Simulation summary

gaseous CH3CF3, name: 1,1,1-trifluoroethane / ωB97X-D3(BJ) / C-H bond distance 1.090 Å / C–C distance 1.504 Å / C-F bond distance 1.348 Å
gaseous Et2S, name: diethyl sulfide / ωB97X-D3(BJ) / C-H bond distance 1.101 Å / length of the C-C bond 1.524 Å / C-S bond distance 1.806 Å
gaseous SMe⁻, singlet, anion of: methanethiyl radical / ωB97X-D3(BJ) / C-H bond distance 1.098 Å / C–S distance 1.823 Å
gaseous C2H4⁺, doublet, cation of: ethylene / ωB97X-D3(BJ) / C-H bond distance 1.090 Å / C–C distance 1.394 Å
gaseous styrene⁺, doublet, cation of: styrene / ωB97X-D3(BJ) / C-H bond distance 1.093 Å / shortest C–C bond 1.374 Å / bond length r_max(C–C) 1.439 Å
gaseous hmds⁻, singlet, anion of: bis(trimethylsilyl)aminyl radical / ωB97X-D3(BJ) / C-H bond distance 1.104 Å / shortest silicon–carbon bond length 1.901 Å / length of the longest Si–C bond 1.909 Å / Si-N bond distance 1.648 Å
gaseous pyrazine⁻, doublet, anion of: pyrazine / ωB97X-D3(BJ) (remark: more diffuse functions might bind the anion more; the ion is at best metastable) / C-H bond distance 1.091 Å / length of the C-C bond 1.370 Å / C-N bond distance 1.373 Å
gaseous CH2OH⁻, singlet, anion of: hydroxymethyl radical / ωB97X-D3(BJ) (remark: the ion is at best metastable) / C-H bond distance 1.110 Å / C–O distance 1.506 Å / O-H bond distance 0.954 Å
gaseous triaz⁺, singlet, cation of: the neutral radical of the 1,3-diisopropyltriazenido ligand / ωB97X-D3(BJ) / C-H bond distance 1.100 Å / shortest C–C bond 1.518 Å / bond length r_max(C–C) 1.523 Å / C-N bond distance 1.524 Å / length of the N-N bond 1.168 Å
C dangling bond (backed by three Si, a C adatom over a second-layer C) with added H near the interface of SiO2 on the polar faces of 4H-SiC, 0.4 Å into the amorphous SiO₂ from interface 1, the Si face (0001) of 4H-SiC against SiO₂ / r2SCAN (remark: one site in one model; this method missed its lab check) / d(C-H), q = 0 1.087 Å / C-H stretch harmonic vibrational frequency in the 0 charge state 3142 cm-1 / C-H stretching-mode wavenumber including anharmonicity, charge state 0 3026 cm-1 / harmonic C–D stretching frequency, charge state 0 2307 cm-1 / ν_anh(C-D), charge 0 2244 cm-1